At the LAK on r2SCAN geometries level, an O atom (bonded to 2 In and 1 Ga; 2.47 Å from the defect) at interstitial H (charge -1; as H on metal; nearest metals Ga at 1.7 Å, In at 1.7 Å, Ga at 2.6 Å, In at 2.9 Å and In at 3.4 Å) in amorphous In-Ga-O with In:Ga = 3:1 (remark: such values missed their lab check; a learned potential made the glass; usually not the lowest form at this charge; includes a lasting rearrangement of the glass) shows a quadrupole coupling C_Q of ¹⁷O of 5.52 MHz.